{"formula": "CuMgTiO4", "sg": "Imma", "xc": "HSE06, on the structure from r2SCAN+U", "electronic part of the relative permittivity (ε_el)": 4.18}
{"formula": "cubic SrHfO3", "xc": "PBE0", "electronic part of the relative permittivity (ε_el)": 3.85, "min. optical phonon freq. (Γ point) [cm-1]": -34, "ω_max(Γ) with LO–TO splitting [cm-1]": 763}